{"compound": "ordered W0.5Mo0.5Te2", "space_group": "Pnma", "method": "vdW-DF-cx", "atomic volume [A^3/atom]": 24.7}
{"compound": "(001)-oriented Co5SiB2 surface", "space_group": "I4/mcm", "method": "r2SCAN", "work function φ [eV]": 4.81}
{"compound": "(010)-oriented Cu2AlSi2As3Se2 surface", "space_group": "Imm2", "method": "r2SCAN", "work function φ [eV]": 4.31}
{"compound": "Be4ThN4", "space_group": "I4/mcm", "method": "SCAN", "atomic volume [A^3/atom]": 9.3}
{"compound": "Li2Mg2Hf3N6 (lithium magnesium hafnium nitride)", "space_group": "C2/m", "method": "HSE06", "calculated VBM–CBM gap [eV]": 2.79}
{"compound": "intermetallic MoNi4Cu2Pb", "space_group": "I-4m2", "method": "r2SCAN", "total magnetic moment per atom [μB per atom]": 0.00}
{"compound": "Ac2MgSiN4", "space_group": "P21/m", "method": "r2SCAN+rVV10", "bulk elastic modulus [GPa]": 138}
{"compound": "In2SiSe4", "space_group": "I222", "method": "DD-r2SCANH with spin-orbit coupling", "calculated VBM–CBM gap [eV]": 2.25}
{"compound": "intermetallic PdAg2", "space_group": "C2/m", "method": "r2SCAN", "total magnetic moment per atom [μB per atom]": 0.00}
{"compound": "(110)-oriented half-Heusler titanium cobalt antimonide surface", "method": "RPBE", "hydrogen adsorption energy calculated with the RPBE functional [eV]": -0.70}
{"compound": "CrVO4-type aluminum phosphate", "method": "TASK", "calculated TASK lowest direct band gap minus fundamental band gap [eV]": 0.12}
{"compound": "ordered AgIn0.5Ga0.5SeS", "space_group": "C2", "method": "HSE06", "calculated VBM–CBM gap [eV]": 1.56}
{"compound": "Ba4Nb9HO16", "space_group": "Cmmm", "method": "r2SCAN", "atomic volume [A^3/atom]": 13.4}
{"compound": "Cu8HgCd15In7BS32", "space_group": "P1", "method": "r2SCANh", "calculated VBM–CBM gap [eV]": 1.36}
{"compound": "Ba2La2GeSe3", "space_group": "Pmma", "method": "r2SCAN+rVV10", "atomic volume [A^3/atom]": 32.5}
{"compound": "CsInB2N2", "space_group": "C2", "method": "r2SCAN+rVV10", "volumetric mass density [g/cm³]": 3.65, "E_compound − E_competing phases [meV per atom]": 59, "atomisation energy per atom [eV atom⁻¹]": 5.24, "Fermi-level density of states [per eV per atom]": 0.32}
{"compound": "Pb5O8 (lead oxide)", "space_group": "C2/m", "method": "HSE06", "atomic volume [A^3/atom]": 17.1}
{"compound": "LiAlSiO4", "space_group": "P6422", "method": "HSE06", "calculated minimum direct band gap [eV]": 6.60}
{"compound": "(130)-oriented intermetallic Zr2Ni6Rh surface", "space_group": "C2/m", "method": "r2SCAN", "work function φ [eV]": 4.27}
{"compound": "Y4SiN4", "space_group": "Cmcm", "method": "r2SCAN", "remark": "the magnetic order is undecided", "total magnetic moment per atom [μB per atom]": 0.03}
{"compound": "Au4Ga2Ge7", "space_group": "Amm2", "method": "r2SCAN", "shear modulus of elasticity [GPa]": 28, "E [GPa]": 75}
{"compound": "In16Mo8O47Se", "space_group": "Pm", "method": "r2SCANh", "atomic volume [A^3/atom]": 12.5}
{"compound": "Ti4SiBi2", "space_group": "I4/mcm", "method": "r2SCAN", "remark": "the magnetic order is undecided", "total magnetic moment per atom [μB per atom]": 0.00}
{"compound": "Sb4O4F", "space_group": "Cm", "system": "non-spin-polarized", "method": "r2SCAN+rVV10", "volumetric mass density [g/cm³]": 5.50, "atomisation energy per atom [eV atom⁻¹]": 3.88}
{"compound": "InRuO4 (indium ruthenium oxide)", "space_group": "P21/c", "method": "r2SCAN", "shear modulus of elasticity [GPa]": 82, "E [GPa]": 218}
{"compound": "orthorhombic calcium metatantalate", "method": "HSE06", "remark": "without LO-TO splitting", "maximum zone-center phonon frequency (no LO-TO splitting) [cm-1]": 922}
{"compound": "rock-salt PbTe", "space_group": "Fm-3m", "system": "(210) surface", "method": "r2SCAN", "surface energy [J m-2]": 0.29}
{"compound": "Ge12O3N14", "space_group": "Cm", "system": "(100) surface", "method": "r2SCAN+rVV10", "surface energy [J m-2]": 1.20}
{"compound": "Zr3Si4Se", "space_group": "I-4m2", "method": "r2SCAN", "volumetric mass density [g/cm³]": 5.46, "E_compound − E_competing phases [meV per atom]": 9, "atomisation energy per atom [eV atom⁻¹]": 5.72, "Fermi-level density of states [per eV per atom]": 0.28}
{"compound": "ordered Zn2In1.5Ga1.5As3Te2", "space_group": "P1", "method": "r2SCAN+rVV10", "volumetric mass density [g/cm³]": 5.59, "E_compound − E_competing phases [meV per atom]": 42, "atomisation energy per atom [eV atom⁻¹]": 3.02}
{"compound": "Sr2NiO4 (strontium nickel oxide)", "space_group": "I4/mmm", "method": "r2SCAN", "bulk elastic modulus [GPa]": 125}
{"compound": "Cr3Si-type Mo3Pt", "system": "slab: large", "method": "RPBE", "remark": "−1.55 eV and −2.06 eV on other faces", "oxygen adsorption energy calculated with the RPBE functional [eV]": -1.51}